compound & system & functional & calculated electronic band gap [eV] \\
\hline
MgPd$_{2}$Sc$_{3}$ & thin (110)-oriented layer, t ≈ 12 Å, outermost Mg atoms replaced with Zn & hybrid DFT (HSE06) & 0.00 \\